Calculations on CaFI on MoSSe with r2SCAN+rVV10 with HSE06 band edges (remark: this method failed a lab check: barrier for holes) yield a VBO (bottom layer relative to the top layer) of 1.47 eV.
With r2SCAN+rVV10, we obtain for BaO₂H₂(10-1) on top of CaI₂(0001) a work of separation W_sep of 0.274 J/m², a minimum interfacial distance of 2.23 Å and an interface dipole of -1.37 eV.
With r2SCAN+rVV10, we obtain for trigonal GeO₂(10-10) on top of CuBS₂(103) a work of separation W_sep of 1.09 J/m², a minimum interfacial distance of 1.33 Å and an interface dipole of 1.23 eV.
With r2SCAN+rVV10, we obtain for TlAgTe(001) on top of Se(10-10) a work of separation W_sep of 0.408 J/m², a minimum interfacial distance of 2.75 Å and an interface dipole of -0.143 eV.
Calculations on SnS(100) on top of Ge(111) with r2SCAN+rVV10 with HSE06 band edges yield a VBO (film relative to the substrate) of -1.07 eV and a CBO (film relative to the substrate) of -0.513 eV.
Calculations on Al(100) on top of Ca₄P₂O(001) with r2SCAN+rVV10 (remark: this method failed a lab check: work of separation) yield a work of separation W_sep of 0.867 J/m².
Calculations on Pnma BaCl2(101) on P-1 HfZrO4(110) [baddeleyite (110)] with r2SCAN+rVV10 yield a work of separation W_sep of 0.945 J/m², a minimum interfacial distance of 2.49 Å and an interface dipole of 0.644 eV.
With r2SCAN+rVV10, we obtain for HgCdTe₂(001) [zincblende (100)] on top of ZnSb₂O₆(100) a work of separation W_sep of 0.515 J/m², a minimum interfacial distance of 2.70 Å and an interface dipole of -0.975 eV.
Calculations on single-layer WSSe (S side down) on a Tl(0001) electrode with r2SCAN+rVV10 yield an unrelaxed W_sep of 0.451 J/m², an interfacial separation d_int of 3.14 Å, a contact work function of 3.54 eV and a ΔE_vac on adding the sheet of 0.0307 eV.
Calculations on Bi₂Al₄O₉(010) on top of Ge(110), fit 2 with r2SCAN+rVV10 yield a work of separation W_sep of 0.587 J/m², a minimum interfacial distance of 1.93 Å and an interface dipole of -1.41 eV.
With r2SCAN+rVV10 with HSE06 band edges, we obtain for a Pd(111) contact to SnNb₂O₆(100) (remark: this method failed a lab check: a barrier's change between two metals on one substrate) an electron Schottky barrier of 1.28 eV and a hole Schottky barrier of 1.20 eV.
With r2SCAN+rVV10 with HSE06 band edges, we obtain for Ta₂O₅(100) on top of SnO₂(101) a VBO (film relative to the substrate) of -0.0100 eV and a CBO (film relative to the substrate) of 1.82 eV.
With r²SCAN, we obtain for Ni₃FeS₄ (space group P-43m, cubic) a rigidity modulus of 26 GPa and a modulus of elasticity in tension of 67 GPa.
Calculations on the (11-20) surface of Zr₅GaSn₃ (space group P6₃/mcm, hexagonal) with r²SCAN yield a surface formation energy of 1.67 J/m².
Calculations on NdN(100) on top of InP(100) with r2SCAN+rVV10 yield a minimum interfacial distance of 1.72 Å and an interface dipole of -1.60 eV.
Calculations on LuIr₂(110) on top of cubic CdS(110) with r2SCAN+rVV10 (remark: this method failed a lab check: work of separation) yield a work of separation W_sep of 2.01 J/m².
With r2SCAN+rVV10 with HSE06 band edges, we obtain for MgI₂(0001) on top of PbBi₂S₄(100) a VBO (film relative to the substrate) of -1.21 eV and a CBO (film relative to the substrate) of 1.65 eV.
Calculations on hexagonal MoS₂(0001) on top of BaSiO₃(001) with r2SCAN+rVV10 yield a work of separation W_sep of 0.341 J/m², a minimum interfacial distance of 3.08 Å and an interface dipole of 0.512 eV.
With r2SCAN+rVV10, we obtain for Pm-3m Fe4N(100) on P4/nmm NdSF(001) (remark: this method failed a lab check: work of separation) a work of separation W_sep of 1.89 J/m².
Calculations on P4/nmm HfSiS(001) on P63mc CdSe(10-10) with r2SCAN+rVV10 yield a minimum interfacial distance of 2.95 Å and an interface dipole of -0.137 eV.
With r2SCAN+rVV10, we obtain for YB₄(001) on top of PdCoO₂(0001), fit 3 a work of separation W_sep of 4.93 J/m², a minimum interfacial distance of 2.14 Å and a Φ(film) − Φ(substrate) of -4.68 eV.
With r2SCAN+rVV10, we obtain for Cs₂S₃(010) on top of Cu₂ZnSnS₄(100), fit 2 a minimum interfacial distance of 2.17 Å.
With r2SCAN+rVV10, we obtain for Fm-3m Rh(110) on R3c BiAlO3(11-20) (remark: this method failed a lab check: work of separation) a work of separation W_sep of 2.35 J/m².
With r2SCAN+rVV10, we obtain for NiSi(011) on top of NiSb(10-10) a work of separation W_sep of 2.36 J/m², a minimum interfacial distance of 2.30 Å and a Φ(film) − Φ(substrate) of 0.0331 eV.
Calculations on a Ta₃Ca/a-HfO₂ gate stack with r²SCAN (remark: a learned potential made the glass; this method failed a lab check: effective work function on HfO₂) yield an EWF of 3.36 eV.
Calculations on single-layer PtSe₂ on a Td-WTe₂ electrode with r2SCAN+rVV10 with HSE06 band edges (remark: this method failed a lab check: a barrier's change between two contacts, against spectra) yield an electron Schottky barrier of 0.758 eV and a hole Schottky barrier of 0.984 eV.
With r2SCAN+rVV10 with HSE06 band edges, we obtain for R-3m Ba2PCl(0001) on Fd-3m Si(100), fit 4 a VBO (film relative to the substrate) of -0.111 eV and a CBO (film relative to the substrate) of 0.588 eV.
With r2SCAN+rVV10, we obtain for Ga₄GeO₈(001) on top of tetragonal GeO₂(110) a work of separation W_sep of 2.30 J/m², a minimum interfacial distance of 1.89 Å and an interface dipole of -0.708 eV.
With r2SCAN+rVV10, we obtain for Ta₂Se₃(10-1) on top of Pd₄S(001) a work of separation W_sep of 1.51 J/m², a minimum interfacial distance of 2.39 Å and a Φ(film) − Φ(substrate) of -0.156 eV.
With r2SCAN+rVV10, we obtain for cubic TaN(100) on top of TlInTe₂(211) a minimum interfacial distance of 2.80 Å and an interface dipole of -1.00 eV.
Calculations on CrN(100) on top of CdGeAs₂(100) with r2SCAN+rVV10 with HSE06 band edges yield a VBO (film relative to the substrate) of -0.805 eV and a CBO (film relative to the substrate) of 0.359 eV.
With r²SCAN, we obtain for an Au₃Y/a-HfO₂ gate stack (remark: a learned potential made the glass; this method failed a lab check: effective work function on HfO₂) an EWF of 3.78 eV.